Simulation summary

## interstitial H near the interface of orthorhombic Hf0.5Zr0.5O2(100) on amorphous SiO2, 6.2 Å into the orthorhombic Hf0.5Zr0.5O2 from interface 2, bonded to 1 O at charge +1, bonded to 1 Hf + 1 Zr at charge -1
HSE06 results
remark: one site in one model; a metastable level; the H stays a proton, with its electrons on the stack's own atoms; this method missed its lab check
(0/-1) charge transition level above the VBM of orthorhombic Hf0.5Zr0.5O2: 2.50 eV
trap depth ε(0/-1) below the o-Hf0.5Zr0.5O2 CBM: 3.07 eV
thermodynamic charge-state transition energy (0/-1) measured from the valence band top of amorphous SiO2: 2.86 eV
(0/-1) charge transition level below the CBM of amorphous SiO2: 4.61 eV